DFT results

Crystal & Space group & Case & Method & Formation energy [eV per atom] \\
\hline
Hg2Ge2O7 & Fd-3m & - & r2SCAN+rVV10 & -1.0 \\
La$_{2}$Zr$_{2}$O$_{5}$S$_{2}$ & I4/mmm, no. 139 & - & r2SCAN meta-GGA & -3.4 \\
LiPo$_{4}$Te$_{3}$ & Pbam, no. 55 & spin polarization neglected & r2SCAN+rVV10 & -0.2 \\
GaRhO$_{3}$ & P6$_{3}$/mmc, no. 194 & - & r2SCAN meta-GGA & -1.5 \\